Calculated properties

crystal	space group	system	functional	remark	result
Hf5Fe4Al	P4/mmm	(101) surface plane, t_film = 12.2 Å	HSE06	doubtful	spin polarisation near the Fermi level 18.00 %
Co3Ag	P-6m2	(11-20) surface, 5.2 Å film	HSE06	doubtful	spin polarisation near the Fermi level -2.67 %
Ni2GaGeO6	R3	Al substituting for Ga, 1 in 4	HSE06	-	spin polarisation near the Fermi level 100 %; net magnetic moment of the simulation cell (spin only) 12 Bohr magnetons
Sc2FePt	-	(110) film, about 11 Å thick	r2SCAN	-	spin polarisation near the Fermi level -9.41 %; maximum local spin moment 2.848 Bohr magnetons
Mn4Co3Ni	P4/mmm	(110) surface plane, t_film = 8.0 Å	PBEsol	doubtful	spin polarisation near the Fermi level 32.72 %
GeTiTe3	R-3	sheet, 1 layer	r2SCAN+D3(BJ)	doubtful	spin polarisation near the Fermi level 92.80 %
CaCoSb2	P4/nmm	Au_Co, 1 out of 8	TASK	-	spin polarisation near the Fermi level -17.95 %; maximum local spin moment 1.365 Bohr magnetons
RhCo3	P6_3/mmc	(0001) surface plane, t_film = 6.1 Å	PBEsol	doubtful	spin polarisation near the Fermi level -47.47 %
CoGe	Pnma	(100) surface plane, t_film = 5.4 Å	r2SCAN	-	spin polarisation near the Fermi level -18.01 %; maximum local spin moment 1.598 Bohr magnetons
VSe5	Cmcm	2D form, 1-layer-thick film	r2SCAN+D3(BJ)	-	spin polarisation near the Fermi level 36.00 %; maximum local spin moment 1.289 Bohr magnetons
La2Pd6Al	-	(10-10) film, about 10 Å thick (on the ordered crystal's own axes), with Ce for the outermost La	PBEsol	-	spin polarisation near the Fermi level 66.89 %; maximum local spin moment 0.805 Bohr magnetons
GdNiO3	R-3c	Ti substituting for Gd, 1 in 8	PBEsol	-	spin polarisation near the Fermi level -14.41 %; net magnetic moment of the simulation cell (spin only) 54.08 Bohr magnetons; maximum local spin moment 6.859 Bohr magnetons
h-Fe3O4	Cmcm	Mo_Fe (site 1 of 2), 1 out of 18	MGGAC	not the ground state	spin polarisation near the Fermi level -94.56 %; net magnetic moment of the simulation cell (spin only) 78 Bohr magnetons; maximum local spin moment 4.093 Bohr magnetons
KTiF2Cl2	P4/mmm	neutral K_i, 24-site supercell	r2SCAN	-	spin polarisation near the Fermi level 99.82 %; net magnetic moment of the simulation cell (spin only) 5 Bohr magnetons; maximum local spin moment 0.935 Bohr magnetons
PdNi4Cu3	P2/c	In substituting for Pd, 1 in 4	r2SCAN+rVV10	doubtful: the average over energy may be far from the value at the Fermi level itself, and can even change the other way	spin polarisation near the Fermi level -59.16 %
SrPt2CuSi2	-	(10-10)-oriented film, slab thickness of about 11 Å, indexed in the ordered cell, Pt atoms nearest the surface replaced with Co	r2SCAN	doubtful	spin polarisation near the Fermi level -22.63 %
TiIrCoAl	F-43m	-	BEEF-vdW	doubtful: the average over energy may be far from the value at the Fermi level itself, and can even change the other way	spin polarisation near the Fermi level 61.10 %
EuGa	C2/m	(001) surface plane, t_film = 5.2 Å	PBEsol	-	spin polarisation near the Fermi level 45.06 %; maximum local spin moment 6.915 Bohr magnetons
Co4ZnGa3	R-3m	(11-20) surface plane, t_film = 6.0 Å	HISS	doubtful	spin polarisation near the Fermi level 28.02 %
Hf4ZrCo5	P4/mmm	(110) surface plane, t_film = 6.6 Å	r2SCAN	-	spin polarisation near the Fermi level -18.68 %; maximum local spin moment 1.399 Bohr magnetons
Pd3Cu	-	(0001)-oriented film, ~9 Å thick, outermost Cu replaced by Mn	SOGGA	-	spin polarisation near the Fermi level -4.72 %; maximum local spin moment 4.017 Bohr magnetons
MnPt3	P6_3/mmc	(0001) surface plane, t_film = 6.7 Å	GAM	doubtful	spin polarisation near the Fermi level -8.48 %
Ir2O2F3	-	(001) film, about 11 Å thick (on the ordered crystal's own axes), with Cl for the outermost F	PBEsol	-	spin polarisation near the Fermi level 4.85 %; maximum local spin moment 0.457 Bohr magnetons
TiNiP	Pnma	(001) surface plane, t_film = 6.9 Å	r2SCAN	-	spin polarisation near the Fermi level 2.48 %; maximum local spin moment 0.935 Bohr magnetons
Nb4O5	P4_2/nmc	Fe_Nb, 1 out of 16	r2SCAN	-	spin polarisation near the Fermi level 1.23 %; net magnetic moment of the simulation cell (spin only) 1.174 Bohr magnetons; maximum local spin moment 3.267 Bohr magnetons
K2CoSnO4	I-4	-	PBEsol	-	spin polarisation near the Fermi level -90.38 %; maximum local spin moment 2.454 Bohr magnetons
MnCu2Ga	Fm-3m	(110) surface, 6.2 Å film	BEEF-vdW	doubtful	spin polarisation near the Fermi level -27.75 %
LaCoNi	P-6m2	neutral Co interstitial, 24-atom cell	HISS	-	spin polarisation near the Fermi level -4.90 %; net magnetic moment of the simulation cell (spin only) 15.87 Bohr magnetons; maximum local spin moment 1.900 Bohr magnetons
Co3CuAl2	P4mm	(110) surface plane, t_film = 3.9 Å	HSE06	doubtful	spin polarisation near the Fermi level 46.16 %
Nb3MnSe6	P6_322	Sb_Nb (site 2 of 2), 1 out of 12	r2SCAN	doubtful: the average over energy may be far from the value at the Fermi level itself, and can even change the other way	spin polarisation near the Fermi level 29.24 %
HfMnIrRh	F-43m	(110) surface plane, t_film = 6.6 Å	r2SCAN	doubtful	spin polarisation near the Fermi level 6.60 %
CoNi2	-	(001)-oriented film, ca. 10 Å thick	AM05	doubtful	spin polarisation near the Fermi level -73.66 %